DFT results

## PrNi2P2 (praseodymium nickel phosphide) (I4/mmm)
r2SCAN meta-GGA results
formation energy: -1.04 eV/atom

## SrLaNiTaO6(2 0 -1) (Cm)
r2SCAN+U results
remark: may be polar
E_surf: 1.33 J/m²

## MnRuGe (manganese ruthenium germanide) (P-62m)
r2SCAN meta-GGA results
total magnetic moment per atom: 1.39 μ_B/atom

## Ni31Ir intermetallic (I4/mmm)
r2SCAN meta-GGA results
formation energy: 0.00 eV/atom

## Ruddlesden-Popper Sr2TiO4 (I4/mmm), Mn on Ti's site
the study of a defect (r2SCAN, against HSE06's band edges) results
E_form (mid-gap Fermi level, growth conditions favoring the defect): -0.26 eV
defect formation energy at mid-gap on the lowest-energy site under the most favorable growth conditions: -0.26 eV

## KAg15Ga16Se24S8 (P1)
HSE06 hybrid DFT results
calculated band gap with SOC: 1.60 eV
ρ: 5.21 g cm⁻³
E_hull (compound itself excluded from the hull): 17 meV/atom

## lithium tin trichloride (R-3)
derived from HSE06, and from the study of self-trapping (r2SCAN+rVV10, with the carrier's self-interaction removed), with any spin-orbit correction results
calculated energy gap, corrected for any spin-orbit coupling, minus the depth of the self-trapped hole (STH) state measured from the VBM: 1.35 eV

## M'-yttrium tantalate, Cu atom occupying an Y lattice site (Cu_Y)
r2SCAN, against HSE06's band edges results
position of the defect's donor level below E_CBM: 4.94 eV
acceptor energy level EA measured from the top of the valence band: 1.49 eV
trap depth of the deepest defect level, relative to the nearest band edge: 2.01 eV
defect emission peak energy: 2.93 eV
classical carrier capture barrier ΔEb: 2.91 eV

## TiVO3 (titanium vanadium oxide) (R3c)
r2SCAN meta-GGA results
ρ: 4.77 g cm⁻³
E_hull (compound itself excluded from the hull): -24 meV/atom
E_coh: 6.56 eV/atom

## Ni5O6 (nickel oxide) (C2/m), neutral O vacancy (V_O), O-rich growth conditions
r2SCAN meta-GGA results
formation energy: 2.73 eV

## Ga4SnS7 (gallium tin sulfide) (Pc), (0 1 0) surface plane
r2SCAN meta-GGA results
E_surf: 0.30 J/m²

## potassium gallium sulfate (C2/m)
r2SCAN meta-GGA results
volume: 13.3 Å³/atom

## AgSbTe (C2/m), elements: metals
r2SCAN meta-GGA results
minimum swap energy ΔE_swap over pairs of unlike atoms: 0.63 eV

## Zr4Pd2N (Fd-3m), (110) surface
r2SCAN meta-GGA results
E_ads of CO (r2SCAN): -3.30 eV

## BaGa2GeS6 (P1)
HSE06+D3 results
total magnetic moment per atom: 0.00 μ_B/atom

## Mn3Pt12In intermetallic (Im-3m)
a learned potential, on slabs that it relaxed and DFT didn't results
average surface energy of the equilibrium crystal shape from slabs relaxed with a machine-learned potential rather than DFT: 2.23 J/m²
area fraction of the dominant facet family in the Wulff shape (MLIP-relaxed slabs, no DFT relaxation): 50.9 %
flatness of the Wulff polyhedron based on surface slabs relaxed only with a machine-learned force field: 1
elongation of the equilibrium crystal shape from slabs relaxed with a machine-learned potential rather than DFT: 1
sphericity Ψ of the Wulff construction from slabs optimized with a machine-learned interatomic potential and not with DFT: 0.95

## silver indium telluride (I-42d)
PBEsol with ACBN0's U's results
average ACBN0 Hubbard U on the p orbitals of the most electronegative anion: 2.6 eV

## CuAu-ordered InAlAs2
r2SCAN meta-GGA results
ρ: 4.75 g cm⁻³
E_hull (compound itself excluded from the hull): 14 meV/atom
E_coh: 3.43 eV/atom

## Co2Mn3O8 (cobalt manganese oxide) (Pmn21), (0 0 1) surface plane
r2SCAN meta-GGA results
remark: may be polar
E_surf: 0.87 J/m²

## LaScPd2Ge2 (lanthanum scandium palladium germanide) (P-3m1), (10-12) surface plane
r2SCAN meta-GGA results
vacuum work function: 3.87 eV

## La3B2N4 (Immm), neutral N vacancy (V_N), N-rich growth conditions
r2SCAN meta-GGA results
formation energy: 3.21 eV

## BaZnSnS4 (barium zinc tin sulfide) (Fdd2)
HSE06 hybrid DFT results
calculated minimum direct energy gap: 3.40 eV
calculated band gap with SOC: 3.38 eV
expt.: band gap = 3.25 eV (orthorhombic)

## LuMnSn2 intermetallic (P21/m), (1 1 -1) surface plane
r2SCAN meta-GGA results
remark: on (11−1), next to Lu and Mn
r2SCAN final-state (FS) energy of H2O split into neighbouring adsorbates: -2.46 eV

## C14 HfAl2 (P63/mmc)
r2SCAN+rVV10 results
volume: 17.0 Å³/atom

## NaGaP (sodium gallium phosphide) (C2/m)
HSE06 hybrid DFT results
formation energy: -0.41 eV/atom

## Hf4NiGa intermetallic (P4/mcc), (1 1 0) surface plane
r2SCAN meta-GGA results
E_surf: 2.12 J/m²

## ZnTeO4 (Cmmm)
r2SCAN meta-GGA results
volume: 11.3 Å³/atom

## SrZnIn3 intermetallic (I4mm), (1 1 2) surface plane
r2SCAN meta-GGA results
ΔE_ads of undissociated CH4 at the r²SCAN level: -0.17 eV

## SiSeS (P21/c)
r2SCAN+rVV10 results
calculated band gap: 2.90 eV

## MgV2O5 (magnesium vanadium oxide) (Cmcm), (0 1 0) surface plane, on: cation
r2SCAN+U results
E_ads (H2O, metal/metalloid ion site): -1.70 eV
E_ads (NH3, metal/metalloid ion site): -1.68 eV
adsorption energy difference (H2O minus NH3) at a metal or metalloid cation site: -0.02 eV

## Zr4Zn2N (zirconium zinc nitride) (Fd-3m)
r2SCAN meta-GGA results
total magnetic moment per atom: 0.00 μ_B/atom

## Be2TeSe (I-42d)
r2SCAN+rVV10 results
formation energy: -0.67 eV/atom